Computed values

Calculations on D022 Al3Hf(112) with one adsorbed N atom per cell (116 Å² surface cell) with DFT (r2SCAN) yield a mean Al-N nearest-neighbour distance for bonds between added atoms and the substrate of 1.87 Å and a mean Hf-N nearest-neighbour distance for bonds between added atoms and the substrate of 1.99 Å.
Calculations on a (110)-oriented θ-CuAl2 surface ending in a layer of Al and bearing a single N adatom in each cell (cut with its top layer 1.35 Å above the next (Al) layer, termination variant 1, 163 Å² surface cell) with DFT (r2SCAN) yield a mean Al-N nearest-neighbour distance for bonds between added atoms and the substrate of 1.86 Å and a mean Cu-N nearest-neighbour distance for bonds between added atoms and the substrate of 2.21 Å.
Calculations on Al-terminated θ-CuAl2(001) under a thin melt-quenched TiN layer (layer of 44 atoms per nm², mean of 2 samples, 144 Å² surface cell) with DFT (r2SCAN) (remark: a learned potential made the layer) yield a mean Al-N nearest-neighbour distance for bonds between added atoms and the substrate of 1.98 Å, a mean Al-Ti nearest-neighbour distance for bonds between added atoms and the substrate of 2.94 Å and a mean Cu-Ti nearest-neighbour distance for bonds between added atoms and the substrate of 3.23 Å.
With DFT (r2SCAN), we obtain for CaF2-type AuAl2(110) with a single adsorbed N atom per supercell (153 Å² surface cell) (remark: the bare face reconstructs in this cell) a mean Al-N nearest-neighbour distance for bonds between added atoms and the substrate of 1.82 Å.
Calculations on L10 TiAl(111) under a thin melt-quenched TiN layer (layer of 43 atoms per nm², mean of 2 samples, 111 Å² surface cell) with DFT (r2SCAN) (remark: a learned potential made the layer) yield a mean Al-N nearest-neighbour distance for bonds between added atoms and the substrate of 2.03 Å, a mean Al-Ti nearest-neighbour distance for bonds between added atoms and the substrate of 2.91 Å, a mean Ti-N nearest-neighbour distance for bonds between added atoms and the substrate of 2.10 Å and an avg. Ti-Ti bond length (added atom to substrate) of 3.02 Å.